DFT results

formula  symmetry  case  functional  remark  ionization potential (IP) [eV]
In3Ga3Se2Te4  No. 8  two-dimensional structure, layer count 2  HSE06@PBE  doubtful  5.4
chalcopyrite AgGaS2  I-42d  (110) surface, 4.0 Å film  PBEsol  -  6.3
Mg2CdO3  No. 139  (110) facet, t_film = 4.4 Å  PBE0@PBE  -  6.1
PbSb2Te4  -  sheet  PBE  -  5.2
Ga2NP  No. 156  (11-20) facet, t_film = 5.3 Å  PW91  -  5.4
Li2PtF6  No. 136  (001) facet, t_film = 4.6 Å  HSE06@PBE  -  8.3
rutile GeO2  No. 136  (110) facet, t_film = 9.4 Å  HSE06@PBE  -  9.0
ordered Sn0.5Ge0.5Te  No. 8  (010) facet, t_film = 10.7 Å  PBEsol  -  4.5